First-principles data

1. bare Si(001)-(2×1) surface, biaxial strain −3.0%, reaction Ge2H6(g) → GeH3* + GeH3* (dissociative adsorption; the two halves go to facing atoms of two dimer rows) at whichever two nearby dimer atoms give the lowest path (bare Si and bare Si), 2.22 nm² surface cell: transition-state theory on rev-vdW-DF2//r2SCAN+rVV10 (remark: r2SCAN+rVV10 missed its lab check on barriers; a state with two lone dangling bonds may have a lower, spin-polarized form) log10 of the rate of crossing the barrier in s⁻¹ (from the gas at 1 Torr, per free site, 400 °C) 1.1, log10 of the rate of crossing the barrier in s⁻¹ (from the gas at 1 Torr, per free site, 600 °C) 1.3, log10 of the rate of crossing the barrier in s⁻¹ (from the gas at 1 Torr, per free site, 800 °C) 1.5, log10 of the rate of crossing the barrier in s⁻¹ (from the gas at 1 Torr, per free site, 1000 °C) 1.6, log10 of the rate constant of crossing the barrier in s⁻¹ (from the adsorbed state, 400 °C) 7.5, log10 of the rate constant of crossing the barrier in s⁻¹ (from the adsorbed state, 600 °C) 8.7